First-principles data

crystal, space group, case, theory, remark, result
Cd6Se5Te, R3, "Cu substituting for Cd (site 3 of 4), 1 in 12", optB88-vdW, doubtful, net spin moment of the cell 0.462 μB; largest spin moment on one atom 0.119 μB
InGaSSe, P-6m2, "Mg substituting for In, 1 in 8", LDA, doubtful, net spin moment of the cell 0.012 μB; largest spin moment on one atom 0.001 μB
rhombohedral MgSiN2, R3m, "C atom occupying a N lattice site (4-fold site), 7.14% C", RPBE, -, net spin moment of the cell 1 μB; largest spin moment on one atom 0.480 μB
LiScCoH5, P4/nmm, "Ti substituting for Sc, 1 in 4", PBE0, doubtful, net spin moment of the cell 1 μB
Cd4Se3Te, P3m1, "Sb substituting for Se (site 3 of 3), 8.33% Sb", GGA-PBE, "doubtful: the moment doesn't fit the electron count, so bands are partly filled on this k-mesh", net spin moment of the cell 0.557 μB; largest spin moment on one atom 0.112 μB
cubic LiZnP, F-43m, "neutral Li antisite on the Zn site, 24-atom cell", PBE+D3(BJ), doubtful, net spin moment of the cell 0.004 μB; largest spin moment on one atom 0.001 μB
orthorhombic HfSiO4, Cmmm, "Sb atom occupying a Si lattice site, 1 in 4", mBJ, doubtful, net spin moment of the cell 0.251 μB; largest spin moment on one atom 0.079 μB
tetragonal ScInN2, P4/mmm, "neutral Sc vacancy, 32-atom cell", LDA, "doubtful: the moment doesn't fit the electron count, so bands are partly filled on this k-mesh", net spin moment of the cell 0.534 μB; largest spin moment on one atom 0.117 μB